Simulation summary

compound	symmetry	system	method	remark	surface energy [J m⁻²]
Cs2KI3	P-3m1	(11-20) surface, 7.9 Å film	PET-OMat-S (machine-learned potential)	-	0.13
SnPbTe2(11-20) surface	R3m, No. 160	4.4 Å film	r²SCAN	-	0.23
Co2CdF6(10-11) surface	P-31m, No. 162	13.2 Å film	r2SCAN+rVV10	doubtful: it includes the strain energy of another functional's geometry	0.70
Pt7MnSi2(100) surface	I4/mmm, No. 139	5.9 Å film	PBEsol	not the ground state	2.07